Calculated properties

[optB88-vdW] Cd2Pd in #139: density of states within about 0.2 eV of the Fermi energy = 0.352 states/eV per atom, average Fermi velocity = 10.19 10⁵ m/s
[LDA (VWN)] hafnium monosilicide (HfSi) in #62, cell parameters taken from TiSi: density of states within about 0.2 eV of the Fermi energy = 0.197 states/eV per atom
[DFT-PBEsol] AgCu in #156: density of states within about 0.2 eV of the Fermi energy = 0.289 states/eV per atom, average Fermi velocity = 11.15 10⁵ m/s
[DFT-PBE] Si2C3 in #160: density of states within about 0.2 eV of the Fermi energy = 0.099 states/eV per atom